| Compound | Space group | System | Method | Energy relative to the Cm ordering with 62% unlike pairs [meV per atom] |
|---|---|---|---|---|
| ordered Sn0.25Ge0.5Si0.25 | #8 | R3m-ordered, unlike-pair fraction 25% | PET-MAD-S 1.6 (machine-learned potential) | 24.20 |